{"formula": "tetragonal barium thioaluminate (BaAl2S4)", "sg": "P4/nbm", "case": "(1 0 0) slab, 11.5 Å film", "xc": "SevenNet-l3i5+D3(BJ) (machine-learned potential)", "surface energy [J/m²]": 0.34}
{"formula": "monoclinic ordered W0.75Mo0.25STe", "sg": "Cm", "case": "isolated sheet, 1 layer", "xc": "optB88-vdW", "computed band gap [eV]": 1.20}
{"formula": "rock-salt KBr", "sg": "Fm-3m", "case": "(001) surface, 9.8 Å film", "xc": "PBEsol+D3(BJ)", "electron affinity [eV]": 0.81, "experiment": "KBr (Fm-3m): electron affinity 0.8 eV"}
{"formula": "tetragonal Si9C", "sg": "I-4", "case": "neutral vacant silicon site (Va_Si) (site 1 of 3), 30-atom cell, Si-rich", "xc": "DFT-HSE06", "remark": "doubtful: it includes the strain energy of another functional's geometry", "formation energy [eV]": 3.74}
{"formula": "hexagonal Hf3InN2", "sg": "P63/mmc", "case": "silicon substitutional on indium (Si_In), 1 in 6", "xc": "DFT-r2SCAN", "lattice constant a [Å]": 3.192, "lattice constant c [Å]": 20.06, "mean distance from the doped site to its 12 nearest neighbours [Å]": 3.067, "change in volume per atom [%]": -1.498}
{"formula": "Fe2Ir5Ni2", "case": "thin film exposing the (001) face, about 11 Å thick (on the ordered crystal's own axes), with Ru for the outermost Fe", "xc": "rev-vdW-DF2", "net magnetic moment [μB per atom]": 0.21}
{"formula": "L12 TaCo3", "sg": "Pm-3m", "case": "Sb substituting for Co, 1 in 24", "xc": "DFT-PBEsol", "density of states within about 0.4 eV of the Fermi level [states/eV per atom]": 0.923}
{"formula": "monoclinic ordered Mg0.875Hg0.125S0.25Te0.75", "sg": "Pm", "xc": "DFT-PBEsol", "mean electron effective mass [electron masses]": 0.15}